{"compound": "β-ZrF4(100) with one extra ZrF4 unit", "system": "added Zr atom (originally bonded to 6 F) carrying 1 N2H4, 1.54 nm² surface cell", "method": "r²SCAN+rVV10", "Bader partial charge on the zirconium atom [e]": 2.79, "summed ligand Bader charge [e]": 0.26, "displacement of the Zr atom toward the vacuum [Å]": -0.03, "shortest bond distance from the Zr atom to the surface [Å]": 2.01, "remaining back-bond count of the Zr atom to the surface": 4}